Calculated properties

According to PBEsol on r2SCAN geometries, a Pt_C center in TiC (space group #225) (chemical potentials bounded by the elemental phases or spontaneous vacancy formation, competing compounds not considered) (remark: not checked against measurements) has a solution energy (Ti-rich, Pt from bulk Pt) of 4.22 eV and a solution energy (C-rich, Pt from bulk Pt) of 4.89 eV.

According to HSE06 on r2SCAN geometries, an O atom (bonded to 1 In and 3 Zn; 3.71 Å from the defect) at an O vacancy (charge 0; the missing O was bonded to 2 In and 2 Zn; nearest metals In at 1.4 Å, Zn at 2.1 Å, In at 2.7 Å, Zn at 3.2 Å and Zn at 3.3 Å) in amorphous In-Zn oxide (In:Zn = 1:3) (remark: such values missed their lab check; a learned potential made the glass; includes a lasting rearrangement of the glass; the sign means little, as η is near 1) has a quadrupole coupling C_Q of ¹⁷O of -1.63 MHz.

According to r2SCAN+rVV10, the reaction H(g) + Cl* → HCl(g) (abstraction by a radical) at a surface C atom at a step's edge on 4H-SiC(0001) with bilayer-height steps and H termination away from the reaction site (co-adsorbed H on an adjacent C, slab supercell with 2.62 nm² surface area per side) (remark: not checked against measurements) has an adsorption energy before reaction (negative if bound) of -0.09 eV, a reaction energy (from the separated reactants to the separated products) of -1.45 eV, a reaction energy (from the separated reactants to the adsorbed products, before desorption) of -1.61 eV and a desorption energy of the gaseous product of 0.16 eV.

At the r2SCAN level, the asymmetric 71° grain boundary (1 0 1)/(-4 3 -5) in D022 Al3Ti shows a radius of the largest interstitial hole, to the nearest nucleus of 2.22 Å.

At the r2SCAN+rVV10//rev-vdW-DF2 level, the Lu(C5H5)3 crystal (molecular crystal, space group P212121, 4 formula units per primitive cell, hypothetical packing copied from the Yb analogue) (remark: the same calculation in rev-vdW-DF2 missed its lab check on differences between like compounds; melting and decomposition are ignored) shows a log10 of the vapor pressure in Pa (25 °C) of -5.6, a log10 of the vapor pressure in Pa (125 °C) of -0.3, a log10 of the vapor pressure in Pa (175 °C) of 1.4, a log10 of the vapor pressure in Pa (225 °C) of 2.8 and a sublimation temperature at a vapor pressure of 1 Torr of 471 K.

At the rev-vdW-DF2 level, subsurface interstitial N under the Mo(111) surface (1.9 N atoms/nm², most stable site 2.15 to 4.3 Å deep) shows a vibrational frequency of N in the fixed host (lowest of three modes) of 385 cm⁻¹, a vibrational frequency of N in the fixed host (middle of three modes) of 414 cm⁻¹ and a vibrational frequency of N in the fixed host (highest of three modes) of 812 cm⁻¹.

According to r2SCAN on r2SCAN+rVV10 geometries, an In atom (bonded to 2 O of the surface) of intact adsorbed InCp on amorphous InGaZnO4 surface with OH at an areal density of 6.9 nm⁻² (surface coverage 0.86 nm⁻²) (remark: one small patch, and a learned potential made the glass; the surface is metastable, as it has a lower form; partly dissociated, with a bond stretched by over 18%) has a Bader charge of In (ground state) of 0.72 e, a Bader charge of In (with the core hole, counting its charge) of 1.32 e and an adsorbate's gain of Bader electrons with the core hole (which overstates the charge transfer) of 0.24.

According to PBE0-D3(BJ)//ωB97X-D3(BJ), the reaction CF3SO3H(g) + e⁻ → SO2(OH)(g) + CF3⁻(g) (parent molecule: trifluoromethanesulfonic acid) (remark: not checked against measurements) has a thermochemical threshold energy at 0 K of 1.22 eV.

At the ωB97X-D3(BJ) level, gaseous Mo(iPrCp)2H2⁺ (doublet, cation of: dihydridobis(isopropylcyclopentadienyl)molybdenum) shows a Hirshfeld charge on the Mo atom of 0.52 e, a Hirshfeld charge on each isopropylcyclopentadienyl ligand of 0.29 e, a least positive Hirshfeld charge on one lone H on the central Mo of -0.05 e, a most positive Hirshfeld charge on one lone H on the central Mo of -0.04 e, a Hirshfeld spin population on the Mo atom of 0.84 and a Hirshfeld spin population on each isopropylcyclopentadienyl ligand of 0.07.

According to scalar-relativistic PBE0, the Na–Ta pair (neutral atoms, isolated) (state: lowest found, energy reference: free atoms) (remark: not checked against measurements) has an interaction energy (0.25 Å apart) of 7659.9 eV, an interaction energy (0.3 Å apart) of 4895.0 eV, an interaction energy (0.35 Å apart) of 3245.4 eV, an interaction energy (0.4 Å apart) of 2243.2 eV, an interaction energy (0.45 Å apart) of 1600.6 eV and an interaction energy (0.5 Å apart) of 1163.9 eV.

According to r2SCAN with HSE06 band edges, interstitial Ru in ferroelectric LiNbO3 (space group R3c) (remark: a lower state may be missing; a further charge may be stable) has a lowest stable charge of 0.00 e.

At the ωB97M-V//PBE0-D3(BJ) level, the gas-phase reaction Sn(CF3)Cl3 → Sn(CF3)Cl2 + Cl shows a bond dissociation enthalpy at 298 K of 355.9 kJ/mol, a Gibbs energy of reaction at 298 K and 1 bar of 312 kJ/mol, a Gibbs energy of reaction at 500 K and 1 bar of 281 kJ/mol and a Gibbs energy of reaction at 700 K and 1 bar of 251 kJ/mol.

At the ωB97M-V//ωB97X-D3(BJ) level, the gas-phase dissociation SiF2(NH3) → SiF2 + NH3 (remark: not checked against measurements) shows a bond dissociation energy at 0 K of 0.62 eV.

According to PBE0-D3(BJ), gaseous Al(CH2tBu)Cl2 has a Al-C distance (centre to ligand) of 1.941 Å, a Al-Cl distance (centre to ligand) of 2.096 Å, an intrinsic atomic orbital charge on the central Al of 1.03 e and a Bader charge on the central Al of 2.33 e.

At the r2SCAN level, an In atom (bonded to 6 O; 3.67 Å from the defect) at an O vacancy (charge +2; the missing O was bonded to 3 In and 1 Zn; nearest metals In at 2.4 Å, In at 2.5 Å, In at 2.6 Å, Zn at 2.8 Å and In at 3.5 Å) in amorphous In-Ga-Zn-O (In:Ga:Zn = 3:1:2) (remark: such values missed their lab check, which had only other elements; a learned potential made the glass) shows a quadrupole coupling C_Q of ¹¹⁵In of -104 MHz and a field-gradient asymmetry η of 0.80.

At the PBEsol ΔSCF on r2SCAN+rVV10 geometries level, a C atom (in C2H5S; bonded to 2 H, C and S) of reacted EtSH (split into C2H5S (on Zn) and H (on O)) on hydroxyl-terminated wurtzite ZnO(0001) with bridging OH at a surface density of 5.6 nm⁻² (surface coverage 0.92 nm⁻²) (remark: its lab check passed, but had no case like this; the slab has an unscreened polarization field; the slab's own field lowers the top's lines by roughly 0.2 eV against the substrate's; other products may be lower) shows a core-level C 1s binding energy (from the vacuum level of the adsorbate-free surface, calibrated to one measured line) of 288.87 eV.